Computed values

compound; case; method; average O–W bond length over 3 bonds to the defect O [Å]; average P–W bond length over 3 bonds to the defect P [Å]; total spin magnetic moment [μB]
2H-WSe2; O_Se–P_Se complex, 2H polytype, experimental lattice parameters, 0 charge state, C1-symmetric; r²SCAN; 2.064; 2.412; 1